DFT results

rev-vdW-DF2 run on Pb4S2SeTe (Pm) finished: avg. NN distance at the Pb site (3 neighbors) = 2.988 Å
rev-vdW-DF2 run on SnPb3S4 (Pm) finished: avg. NN distance at the Pb site (3 neighbors) = 2.952 Å
r²SCAN run on PbSi3C2Ge2 (Pm) finished: avg. NN distance at the Pb site (3 neighbors) = 2.337 Å